DFT results

At the HSE06 on r²SCAN geometries level, an O atom (bonded to 2 In and 2 Zn; 3.08 Å from the defect) at interstitial H (charge -1; as H on metal; nearest metals In at 1.9 Å, Zn at 1.9 Å, Zn at 3.0 Å, In at 3.1 Å and In at 3.3 Å) in amorphous multicomponent oxide with In, Ga and Zn cations in a mole ratio of 5:1:6 (remark: such values missed their lab check; a learned potential made the glass; usually not the lowest form at this charge) shows an electric quadrupole coupling constant C_Q of the O-17 nucleus of 3.19 MHz.